Computed values

LAK on r2SCAN geometries predicts that a Zn atom (bonded to 4 O; 2.87 Å from the defect) at an O vacancy holding two H (charge +2; as one H on metal and a hydroxyl; the missing O was bonded to 3 In and 1 Zn; nearest metals In at 2.0 Å, Zn at 2.3 Å, In at 2.4 Å, In at 2.8 Å and Zn at 2.8 Å) in amorphous phase of In-Ga-Zn-O with 2:1:3 cation stoichiometry (remark: such values missed their lab check; a learned potential made the glass; the sign means little, as η is near 1) has a zinc-67 quadrupolar coupling C_Q of 23.1 MHz.
r2SCAN+rVV10//rev-vdW-DF2 predicts that O-precovered Rh(111) (10.2 O per nm²) with adsorbed Rh(CH₂CHCH₂)₃ (surface cell area 1.57 nm²) (remark: the same calculation in rev-vdW-DF2 missed its lab check on clean surfaces; an adsorbed state may be short-lived; it may split as it lands; the slab's lower magnetic state isn't used; it binds differently on the clean surface) has an adsorption energy relative to that on the clean surface (positive = destabilized) of 0.37 eV.
DFT-r2SCAN predicts that interstitial Si in WSi2 (I4/mmm) (remark: this method missed its lab check on diffusion in compounds; may not be converged with the cell's size) has a sum of defect formation energy and basal-plane migration barrier, stoichiometric crystal at 300 °C of 6.34 eV and a c-axis diffusion activation energy Q, E_f + Em, stoichiometric composition at 300 °C of 8.47 eV.
HSE06 on r2SCAN geometries predicts that an In atom (neighbours O at 2.09, 2.17, 2.19, 2.21, 2.25 and 2.30 Å; nearest metal In at 3.12 Å; 2.39 Å from the defect) at interstitial H (charge +1; as a hydroxyl; nearest metals In at 2.4 Å, In at 2.6 Å, In at 2.7 Å, In at 2.8 Å and In at 3.1 Å) in amorphous phase of In-Ga-Zn-O with 10:1:1 cation stoichiometry (remark: such values missed their lab check, which had only other elements; a learned potential made the glass) has an indium-115 quadrupolar coupling C_Q of 127 MHz and an electric field gradient asymmetry parameter of 0.22.